Computed values

Within r2SCAN+rVV10 on r2SCAN geometries, a single Al interstitial in low-density amorphous SiO2 (E_F = E_g/2 above the VBM) (remark: not checked against measurements; the glass is a bond-switching model; a higher charge may be more stable) is found to have a ground-state charge state of 1 e.
Within ωB97M-V/SMD//B3LYP-D4, aqueous Si(SiH3)(PH2)(OH)-SiH3 (before any attack on the bond shown by the dash) is found to have a Wiberg bond index (WBI) for the Si-Si bond to the departing group of 0.97, an intrinsic atomic orbital partial charge on the central silicon atom of 0.65 e, a partial charge on the leaving silicon from intrinsic atomic orbital analysis of 0.38 e, a highest occupied molecular orbital (HOMO) energy of -9.195 eV and an energy of the lowest unoccupied molecular orbital (which may be diffuse) of 0.845 eV.
the aqueous cleavage of the Si-O bond of Si(NH2)(OH)2-OSiH3 (a cluster model of silicon oxynitride) by F⁻ (3 further explicit waters, etchant at 1 mol/L, associative path) was studied in r2SCAN-D4/SMD//B3LYP-D4 (remark: this method missed its lab check; the change with temperature is unreliable), where its log10(k_Eyring/s⁻¹) per bond at 80 °C with 1 mol/L etchant equals 3.7.
gaseous Ru(PF3)3⁻ (doublet, anion of: tris(trifluorophosphine)ruthenium) was studied in ωB97X-D3(BJ), where its minimum Ru–P distance between central atom and ligand equals 2.125 Å, its longest Ru(center)–P(ligand) distance equals 2.134 Å, its minimum P-Ru-P angle equals 97 degrees and its maximum P-Ru-P angle equals 117 degrees.
wurtzite AlN co-doped with Mg (16.7% of cation sites) and Ti (16.7% of cation sites) ((0001) epitaxial film, -2% biaxial strain, alloy modeled by one Al32Mg8Ti8N48 SQS) was studied in HSE06 on r2SCAN+rVV10 geometries (remark: this method missed its lab check), where its calculated band gap E_g (counting any defect levels) equals 2.66 eV.
Within LDA, perovskite-type SrTiO3 co-doped on the Ti sublattice with 1 In and 1 Ta per 4 formula units (lowest-energy config. found, stress = 0, SG P1, pseudocubic a ≤ b ≤ c) (remark: not checked against measurements; omits the quantum motion that keeps real SrTiO3 non-polar; includes local shifts around the defects) is found to have an average polar displacement of Ti along a of 0.056 Å, an average polar displacement of Ti along b of 0.046 Å and an average Ti polar off-centering along c of 0.005 Å.
Within r2SCAN+rVV10, rock-salt Zn0.67Mg0.33O with 2.08% Ge substitution and 2.08% compensating cation vacancies (both per cation site) (no applied stress, one SQS realization with cell contents Zn30Mg16GeO48) is found to have a mean atomic charge of Zn from Bader analysis of 1.33 e, a mean atomic charge of Mg from Bader analysis of 1.75 e, a mean atomic charge of Ge from Bader analysis of 2.47 e and a mean atomic charge of O from Bader analysis of -1.46 e.
Within a collision-limit estimate on CCSD(T)//PBE0-D3(BJ), the gas-phase reaction TaCl4(OtBu) → TaCl4 + OtBu (remark: not checked against measurements) is found to have a log₁₀ of the upper-bound high-pressure-limit rate coefficient in s⁻¹ at 200 °C of -26.9, a log₁₀ of the upper-bound high-pressure-limit rate coefficient in s⁻¹ at 300 °C of -18.8 and a log₁₀ of the upper-bound high-pressure-limit rate coefficient in s⁻¹ at 400 °C of -13.1.